[r2SCAN ΔSCF on r2SCAN+rVV10 geometries] a-Si3N4 with 4.3 NH2/nm² and 4.3 NH/nm², O atom (bonded to Ru, and to Si of the surface) of intact adsorbed RuO4, areal coverage of 0.86 per square nanometer (remark: not checked against measurements; one small patch, and a learned potential made the glass; the surface is metastable, as it has a lower form; a bond of the surface opens; less sure, as electrons probably drifted into a level that the hole pulls down): O 1s binding energy minus that of O bonded to Ru in gaseous RuO4 = -4.71 eV, electronic relaxation part of the oxygen 1s XPS shift, referenced to O attached to Ru in RuO4 vapour = -1.25 eV
[r2SCAN] CuAl2 (space group I4/mcm), Au substituting for Cu, chemical-potential range limited by precipitation of the pure elements or by vacancies forming spontaneously, without other compounds as competing phases (remark: not checked against measurements): E_sol(Au), Cu-rich, μ_Au = E_bulk(Au) = 0.00 eV, E_sol(Au), Al-rich, μ_Au = E_bulk(Au) = -0.47 eV
[ωB97M-V without VV10//ωB97X-D3(BJ)] gaseous SiBr, name: bromosilylidyne radical: electric dipole moment = 0.91 D
[HSE06 on r2SCAN geometries] Ga2O3 in the amorphous phase, Ga atom (neighbours O at 1.93, 1.98, 2.02 and 2.03 Å; nearest metal Ga at 2.72 Å; 1.66 Å from the defect) with the most spin in its sphere at an O vacancy (charge +1; the missing O was bonded to 3 Ga; nearest metals Ga at 1.7 Å, Ga at 1.7 Å, Ga at 2.5 Å, Ga at 3.1 Å and Ga at 3.1 Å) (remark: a learned potential made the glass; this form is never the stable one in HSE06): spin-up minus spin-down s-electron count in the atomic PAW sphere = 0.111 electrons, p-orbital spin population in the atom's PAW sphere = 0.081 electrons, d-orbital spin population in the atom's PAW sphere = 0.014 electrons
[r2SCAN with semicore states] InGaZnO4 (amorphous, quench rate = 270 K/ps), O atom (bonded to 1 Ga and 2 Zn at 1.91 to 2.01 Å), undefected host, quenched structure no. 6 (remark: such values missed their lab check; a learned potential made the glass; the sign means little, as η is near 1): ¹⁷O NMR quadrupolar coupling parameter C_Q = -2.99 MHz
[optB88-vdW//r2SCAN+rVV10] pristine (100) surface of TiN, MoO2Br2 adsorbed on a full inhibitor layer of butanethiol (bound by BuSH → C4H9S* + ½ H2; 5.6 per nm²), less one molecule per cell,, 1.78 nm² of surface per supercell (remark: not checked against measurements; it binds more strongly between the inhibitors; its electronic state is in doubt; the reference layer relaxed to a lower form): molecular adsorption energy (negative if bound) = -0.57 eV
[r2SCAN+rVV10] polar orthorhombic (Pca21) Hf0.5Zr0.5O2 with La on 6.25% of the cation sites and compensating vacancies on 1.56% of the O sites, (111) film at +3% biaxial strain, one quasi-random Hf15Zr15La2O63 cell, single domain, axis 1 the long one and 3 along the polarization as counted from fluorite (remark: not checked against measurements): d33,f (clamped film, out-of-plane) = -2.63 pm/V
[B2GP-PLYP-D3(BJ)//ωB97X-D3(BJ)] gaseous CF2, name: difluorocarbene (remark: not checked against measurements): vertical detachment energy of the anion = 0.86 eV
[DD-PBE0] interstitially incorporated H2 molecule in amorphous indium-gallium oxide (In:Ga molar ratio of 3:1), averaged over sites bordering voids, Fermi level at the bottom of the conduction band, H2 gas as reference (remark: a learned potential made the glass; not checked against measurements): formation energy of the 0 charge state without dissociation of H2 = 0.34 eV
[TASK on r2SCAN geometries] Fd-3m Si_(1−x)As_x with x = 1.56% (7.7×10²⁰ substitutional As atoms per cm³), neutral dopants in a periodic supercell, undoped r2SCAN lattice parameters, without SOC (remark: the same calculation in HSE06 missed its lab check): theoretical host band gap change from the same number of free electrons alone (jellium countercharge, no dopant atoms) = -0.018 eV, electron optical mass in the jellium-doped pure host at equal carrier density = 0.348 m_0, unscreened Drude plasma energy with the dopants replaced by jellium at the same free-electron density = 1.75 eV
[ωB97M-V without VV10//ωB97X-D3(BJ)] gaseous BMe(OtBu), name: (tert-butoxo)(methyl)boron: electric dipole moment = 1.38 D
[RPBE//rev-vdW-DF2] SiH3(ads) → SiH2(ads) + H(ads) on the Mo(111) surface: forward activation barrier from the adsorbed reactant = 0.27 eV
[r2SCAN+rVV10//rev-vdW-DF2] NH adsorbed on Al/Ru-terminated RuAl(110), slab area 1.01 × 10⁻¹⁴ cm² per cell (remark: not checked against measurements; the surface itself rearranges; the slab's lower magnetic state isn't used): average formation energy per adsorbed species at 13.8 per square nanometre, relative to NH3 and H2 in the gas phase = 0.01 eV, average formation energy per adsorbed species at 15.8 per square nanometre, relative to NH3 and H2 in the gas phase = 0.35 eV
[LDA] silicon-doped HfO2 in the polar Pca2_1 phase, Si on 6.25% of cation sites, ε = -2% (biaxial), (001) film, Hf30Si2O64 SQS supercell, uniform P reversal, oxygen moving across the cation planes via a Pbcm structure (remark: the same calculation in r2SCAN+rVV10 missed its lab check; real films switch at far lower fields): intrinsic coercive field from max. dE/dP along the path, forward switching = 19.5 MV/cm, homogeneous-switching coercive field from the path's steepest slope, backward = 18.6 MV/cm
[r2SCAN with HSE06 band edges] anatase TiO2, Pt substituting for Ti (remark: the carriers may be the host's own; a charge may not be stable): highest stable charge state = 4 e
[r2SCAN ΔSCF] amorphous In-Ga-Zn oxide (In:Ga:Zn = 2:1:1), O atom (neighbours Zn at 1.96 Å (which has 4 O), In at 2.09 Å (6 O), In at 2.10 Å (6 O)), defect-free, quenched sample 2 (remark: not checked against measurements; a learned potential made the glass): O 1s XPS binding energy shift vs. the mean over O atoms in the defect-free film = -0.66 eV
[CCSD(T)//ωB97X-D3(BJ)] gas-phase ion-pair dissociation e⁻ + SeHF → SeF⁺ + H⁻ + e⁻ (remark: not checked against measurements): thermochemical threshold E_th(0 K) = 12.12 eV
[r2SCAN-D4//ωB97X-D3(BJ)] dissociative ionization of gaseous In(O2CH)2 by electron impact to give In(O2CH), rearranged O2CH⁺ and 2 outgoing electrons (remark: not checked against measurements): thermochemical threshold E_th(0 K) = 9.95 eV
[DD-r2SCAN] MgO (space group Fm-3m), Mn on Mg's site, in its lowest form at each charge (remark: not checked against measurements): (0/+) CTL above the VBM = 3.49 eV, pressure coefficient of ε(+1/0) − E_V = 20 meV/GPa, ∂(E_CBM − ε(+1/0))/∂P = 44 meV/GPa
[HSE06-D3(BJ)//r2SCAN+rVV10] amorphous MoO3 with 4.1 OH/nm² (model of the native oxide on Mo), MoO2Cl2 adsorbed on a full inhibitor layer of (dimethylamino)trimethylsilane (bound by SiMe3(NMe2) + H* → SiC3H9* + C2H7N; 2.7 per nm²), less one molecule per cell,, 1.46 nm² of surface per supercell (remark: not checked against measurements; one patch of a glass that a learned potential made): molecular adsorption energy (negative if bound) = -1.00 eV
[binary-encounter-Bethe (BEB) theory on Hartree-Fock orbitals with an ωB97M-V threshold] gaseous RhCp(PMe3), name: (cyclopentadienyl)(trimethylphosphine)rhodium (remark: not checked against measurements; Hartree-Fock's electronic state may differ from DFT's; a ground state's spin is unsure): electron collisional ionisation rate coefficient in a Maxwellian plasma with kT_e = 2 eV = 2e-15 m³/s, electron collisional ionisation rate coefficient in a Maxwellian plasma with kT_e = 3 eV = 1e-14 m³/s, electron collisional ionisation rate coefficient in a Maxwellian plasma with kT_e = 5 eV = 5e-14 m³/s, electron collisional ionisation rate coefficient in a Maxwellian plasma with kT_e = 10 eV = 2.2e-13 m³/s
[r2SCAN+rVV10] Si32P4O74 supercell representing PSG with Si/P = 8, reaction Si-O + HF → Si-F + H-O of one molecule with one Si-O bond, a single 1.63 Å bond, picked for its low product energy, between the attacked Si (bound to 4 O) and the leaving O (bound to 2 Si, bond angle 156°) (remark: barely checked against measurements; the glass is a bond-switching model; probably about 0.2 eV too low, to judge by coupled cluster on molecules): TS energy (relative to the isolated molecule and bare glass) = 1.01 eV, E_a (from the molecule's lowest state next to the bond) = 1.08 eV
[r2SCAN + T-matrix and Boltzmann transport] zinc-blende InP (space group F-43m), Ti on In's site, charge +1, no free-carrier scattering, 1e20 defects/cm³ (remark: this method missed its lab check on dopants that give free carriers): lattice thermal conductivity κ_L at room temperature in the mass-only approximation for defect scattering = 39.6 W m-1 K-1
[HSE06 ΔSCF on r2SCAN+rVV10 geometries] a-SiO2 (4.1 Si-CH3/nm²), C atom (in a molecule with no bond to the surface; bonded to 2 C and 2 Co) of intact adsorbed dicobalt hexacarbonyl tert-butylacetylene, areal coverage of 0.69 per square nanometer (remark: its lab check passed, but had no case like this; one small patch, and a learned potential made the glass): C 1s binding energy (referenced to the vacuum level of the adsorbate-free surface, calibrated to one measured line) = 289.35 eV
[B2GP-PLYP-D3(BJ)//ωB97X-D3(BJ)] gas-phase dissociative ionization e⁻ + Rh(iPr-amd)(CO) → Rh(CO)⁺ + iPr-amd + 2 e⁻, iPr-amd: N,N'-diisopropylacetamidinato (remark: not checked against measurements): thermochemical threshold E_th(0 K) = 11.49 eV
[HSE06 on r2SCAN geometries] a-In–Ga–Zn–O with cation ratio In:Ga:Zn = 3:1:2, O atom (bonded to 1 In, 1 Ga and 1 Zn; 3.43 Å from the defect) at an O vacancy holding one H (charge -1; as H on metal; the missing O was bonded to 3 In; nearest metals In at 1.5 Å, In at 2.2 Å, Ga at 2.5 Å, In at 2.7 Å and In at 3.5 Å) (remark: such values missed their lab check; a learned potential made the glass; it may ionize in a larger cell; metals trap two of the electrons, and in HSE06 such forms are almost never as stable as charge +1; includes a lasting rearrangement of the glass): ¹⁷O NMR quadrupolar coupling parameter C_Q = 3.21 MHz
[PBEsol on r2SCAN geometries] Ti5Si3 (space group P63/mcm), Mo diffusion by exchange with a vacancy, Ti-site substitutional–vacancy pair, vacancy also on the Ti site (remark: not checked against measurements; a lower path may be missing; activation energies built on it missed their lab check): diffusion barrier along [001] = 3.10 eV, upper-bound activation energy for migration in three dimensions = 4.16 eV, highest saddle-point energy for solute jumps, relative to the most stable solute–vacancy pair = 2.72 eV
[rev-vdW-DF2] otherwise H-terminated Si(110), band of the bend of SiH bonded to three Si (4 modes per cell) at the reacting site before the step BH3(g) → BH2* + H* (at two bonded surface atoms (bare Si and bare Si)), computational cell 1.3 nm² in area: intensity-weighted band centre (harmonic) = 602 1/cm
[PBEsol ΔSCF on r2SCAN geometries] metal-insulator-metal stack (amorphous HfO2, TaN(001) electrodes, O excess of 4.8 atoms/nm²), O atom (bonded to 1 Ta at 1.97 Å and 2 Hf at 2.02 to 2.32 Å; 2.1 Å into the amorphous HfO2 from the electrode's outer plane) in a stack (remark: atoms' shifts narrowly missed their lab check; one small model of the interface; the stack has a lower, rebuilt form; the oxide's binding energies are probably too high): O 1s BE (vs. E_F, calibrated to one measured line) = 530.77 eV
[PBEsol on HSE06 geometries] amorphous Al2O3/amorphous In3GaZn2O8 heterostructure, O vacancy with added 2 F (charge 0; 6.6 Å into the amorphous In3GaZn2O8 from the interface; nearest its centre are In at 1.2 Å, F at 1.4 Å and O at 2.1 Å) in a stack (remark: atoms' shifts narrowly missed their lab check; one small model of the interface; includes a wider rearrangement of the stack): defect-induced O 1s BE shift in the initial-state approximation (one atom, 5.1 Å from the defect center) = -0.14 eV
[ωB97M-V without VV10//ωB97X-D3(BJ)] gaseous PtCl(CO), name: carbonylchloroplatinum: electric dipole moment = 3.31 D
[rev-vdW-DF2//r2SCAN+rVV10] clean (0001) facet of Ru, reaction EtOH → C2H5O* + H* (by C-H scission; EtOH = ethanol), 1.01 nm² of surface per supercell (remark: not checked against measurements): ΔE, separated reactants → adsorbed products = -1.01 eV